Calculations on CuPt3 (space group #47) with DFT-r2SCAN yield a B_0 of 242 GPa.

Calculations on Cd2HgZnTe4 (space group P3m1) with PET-MAD-S 1.6+D3(BJ) (machine-learned potential) yield a B_0 of 42 GPa.

With DFT-PBEsol, we obtain for AlIn2P2Sb (space group #8) a B_0 of 62 GPa.

With PET-MAD-S 1.6 (machine-learned potential), we obtain for Cd6SSe3Te2 (space group #157) a B_0 of 45 GPa.